Calculated properties

## AcSiSe₃ (P2₁/c, no. 14)
r²SCAN+rVV10 results
total (electronic + ionic) dielectric constant ε0 for screening of a point charge: 12.5

## BaGa₂As₂ (barium gallium arsenide) (P2₁/c, no. 14)
DFT-r2SCAN results
total (electronic + ionic) dielectric constant ε0 for screening of a point charge: 19.9

## CaCrO₄ (calcium chromium oxide) (I4₁/amd, no. 141)
r²SCAN+rVV10 results
total (electronic + ionic) dielectric constant ε0 for screening of a point charge: 7.7

## In6MoO12 (R-3)
DFT-r2SCAN results
total (electronic + ionic) dielectric constant ε0 for screening of a point charge: 62.4

## Ag2HgGeTe3S (Cm)
r²SCAN+rVV10 results
total (electronic + ionic) dielectric constant ε0 for screening of a point charge: 16.3

## InAlSb₂ (indium aluminum antimonide) (P4̄m2, no. 115)
r²SCAN+rVV10 results
total (electronic + ionic) dielectric constant ε0 for screening of a point charge: 13.7

## Rb₃W₂N₅ (rubidium tungsten nitride) (I4₁, no. 80)
DFT-r2SCAN results
total (electronic + ionic) dielectric constant ε0 for screening of a point charge: 11.5

## chalcopyrite BeSiAs₂
DFT-r2SCAN results
total (electronic + ionic) dielectric constant ε0 for screening of a point charge: 10.6

## La₆UO₁₂ (lanthanum uranium oxide) (R3̄, no. 148)
DFT-r2SCAN results
total (electronic + ionic) dielectric constant ε0 for screening of a point charge: 17.5